DFT results

GGA-PBE predicts that a Ge(Sb) center in GaAlSbBi (R3m) (1 in every 7 substituted) (remark: doubtful) has a unit-cell parameter c of 21.87 Å and a volumetric strain based on volume per atom of -2.086 %.